{"formula": "orthorhombic VW₂Si₆(001) slab", "sg": "Immm", "case": "film 9.5 angstroms in thickness", "xc": "DFT (PBEsol)", "⟨d_NN⟩ [angstrom]": 2.537, "z_max − z_min of the slab's atomic positions [angstrom]": 7.800, "shortest interatomic distance [angstrom]": 2.499}
{"formula": "monoclinic Ge₂BiSb₃Te₈", "sg": "Cm", "case": "isolated sheet, 2-layer", "xc": "rev-vdW-DF2", "⟨d_NN⟩ [angstrom]": 2.970, "separation of the outermost nuclei along the surface normal [angstrom]": 25.18, "average interlayer spacing [angstrom]": 14.03}
{"formula": "B1 ZrN(110) slab", "case": "film 14.5 angstroms in thickness", "xc": "DFT (PBEsol)", "⟨d_NN⟩ [angstrom]": 2.218, "z_max − z_min of the slab's atomic positions [angstrom]": 12.69, "shortest interatomic distance [angstrom]": 2.146}
{"formula": "YTeCl", "sg": "P63mc", "case": "(11-20) surface, 4.2 Å film", "xc": "r2SCAN meta-GGA", "⟨d_NN⟩ [angstrom]": 2.703, "z_max − z_min of the slab's atomic positions [angstrom]": 2.953, "shortest interatomic distance [angstrom]": 2.617}